{"compound": "ZrNb2O7", "space_group": "Cm", "method": "DFT (r2SCAN)", "E_form [eV atom⁻¹]": -3.10}
{"compound": "VN", "space_group": "P63/mmc", "method": "DFT (r2SCAN)", "E_form [eV atom⁻¹]": -1.25, "observed": "VN (face centred cubic, Fm-3m): formation enthalpy = -218 kJ/mol"}